Computed values

Ti2V2O7 (P1)
functional: r2SCAN+U shifted to the HSE06 gap
refractive index for 589 nm light polarised at an angle of 47° to the b-axis: 2.19
refractive index at 589 nm in a direction 44° from the a axis: 2.45
n(589 nm) at 31° from c: 4.34

CaAmV2O8 (I-4m2)
functional: r2SCAN shifted to the HSE06 gap
RI at 589 nm (polarization ⊥ c): 2.30
c-axis refractive index at 589 nm: 2.76

Ca1 In1 P1 (#62)
functional: r2SCAN+rVV10 shifted to the HSE06 gap
refractive index at 589 nm for light polarized along a: 4.03
RI at 589 nm (along b): 4.97
c-axis refractive index at 589 nm: 4.82

Cd2 Hg1 Np1 O6 (#146)
functional: r2SCAN shifted to the HSE06 gap
RI at 589 nm (polarization ⊥ c): 2.36
c-axis refractive index at 589 nm: 2.33

K2 O11 Ta4 (#167)
functional: r2SCAN shifted to the HSE06 gap
RI at 589 nm (polarization ⊥ c): 2.14
c-axis refractive index at 589 nm: 2.23

Ag1 Bi1 Ca1 S3 (#11)
functional: r2SCAN shifted to the HSE06 gap+SOC
refractive index n at 589 nm for polarisation normal to (100): 3.37
RI at 589 nm (along b): 3.53
c-axis refractive index at 589 nm: 3.76

Hg2CdZnS4 (I-42m)
functional: r2SCAN shifted to the HSE06 gap
RI at 589 nm (polarization ⊥ c): 2.72
c-axis refractive index at 589 nm: 2.76

C7H4BrF2NO (#19)
functional: r2SCAN+rVV10 shifted to the HSE06 gap
refractive index at 589 nm for light polarized along a: 1.76
RI at 589 nm (along b): 1.74
c-axis refractive index at 589 nm: 1.92